Calculated properties

A C atom (in C4H13HfO4; bonded to 3 H and O; C-O 1.40 Å; one of 3 alike) of reacted Hf(OMe)4 (turned into C4H13HfO4 (with H from the slab, on O)) on amorphous SiO2 terminated with 2.1 OSiMe3 and 2.1 OH per nm² (adsorbate coverage of 0.69 per nm²) was studied in PBEsol ΔSCF on r²SCAN+rVV10 geometries (remark: its lab check passed, but had no case like this; one small patch, and a learned potential made the glass; the surface is metastable, as it has a lower form; other products may be lower), where its E_B(C 1s) (adsorbate-free surface E_vac = 0, calibrated to one experimental line) equals 290.54 eV.

A C atom (in C11H18OTi; bonded to 3 C and Ti; one of 5 alike) of the adsorbed product of the step O-H* + O-Ti(C5Me5)(OMe)2* → (O)2Ti(C5Me5)(OMe)* + MeOH (earlier: Ti(C5Me5)(OMe)3 binds at O-H and loses OMe as MeOH) on surface-hydroxylated anatase TiO2(001) (4.7 OH_t/nm²) (adsorbate coverage of 0.78 per nm²) was studied in HSE06 ΔSCF on r²SCAN+rVV10 geometries (remark: its lab check passed, but had no case like this; the real surface's full reconstruction is left out; the product may have lower forms), where its E_B(C 1s) (adsorbate-free surface E_vac = 0, calibrated to one experimental line) equals 290.03 eV.

A C atom (in C12H33HfN4; bonded to 3 H and C; one of 4 alike) of reacted Hf(NEtMe)4 (turned into C12H33HfN4 (with H from the slab, on O)) on a-HfO2 with OH coverage of 6.7 nm⁻² (adsorbate coverage of 0.42 per nm²) was studied in HSE06 ΔSCF on r²SCAN+rVV10 geometries (remark: its lab check passed, but had no case like this; one small patch, and a learned potential made the glass; other products may be lower), where its E_B(C 1s) (adsorbate-free surface E_vac = 0, calibrated to one experimental line) equals 289.37 eV.

Within HSE06 ΔSCF on r²SCAN+rVV10 geometries, a C atom (in C2F3O2; bonded to 2 O and C) of reacted CF3COOH (split into C2F3O2 (on Zr) and H (on O)) on ZrO2(-111) (monoclinic, clean surface) (adsorbate coverage of 0.75 per nm²) (remark: its lab check passed, but had no case like this; other products may be lower; less sure, as electrons probably drifted into a level that the hole pulls down) is found to have an E_B(C 1s) (adsorbate-free surface E_vac = 0, calibrated to one experimental line) of 294.45 eV.

Within PBEsol ΔSCF on r²SCAN+rVV10 geometries, a C atom (bonded to H and 2 C; one of 3 alike) of intact adsorbed pyridine on clean β-Ga2O3(010) slab (adsorbate coverage of 0.73 per nm²) (remark: its lab check passed, but had no case like this; the surface is metastable, as it has a lower form) is found to have an E_B(C 1s) (adsorbate-free surface E_vac = 0, calibrated to one experimental line) of 291.53 eV.

A C atom (in a molecule with no bond to the surface; bonded to H, 2 C and Ru; one of 8 alike) of intact adsorbed Ru(EtCp)2 on Ru(0001) with 1 ML of H in fcc sites (adsorbate coverage of 0.99 per nm²) was studied in RPBE ΔSCF on r²SCAN+rVV10 geometries (remark: its lab check passed, but had no case like this; the hole is probably overscreened in this small cell), where its BE(C 1s) relative to the Fermi edge with single-line experimental calibration equals 284.36 eV.

Within r²SCAN ΔSCF on r²SCAN+rVV10 geometries, a C atom (in C10H9Co2O4; bonded to 2 C and 2 Co) of reacted dicobalt hexacarbonyl tert-butylacetylene (split into C10H9Co2O4 (on Ir), 2 × CO (on Ir) and H (on Ir)) on pristine Ir(111) (adsorbate coverage of 0.63 per nm²) (remark: its lab check passed, but had no case like this; other products may be lower) is found to have a BE(C 1s) relative to the Fermi edge with single-line experimental calibration of 283.38 eV.

A C atom (in a molecule with no bond to the surface; bonded to H, 2 C and Ru; one of 5 alike) of intact adsorbed (2,4-dimethylpentadienyl)(ethylcyclopentadienyl)ruthenium on β-Si3N4(0001) with 6.0 NH2 and 6.0 NH per nm² (coverage 0.67 per nm²) was studied in HSE06 ΔSCF on r²SCAN+rVV10 geometries (remark: its lab check passed, but had no case like this), where its E_B(C 1s) (adsorbate-free surface E_vac = 0, calibrated to one experimental line) equals 289.41 eV.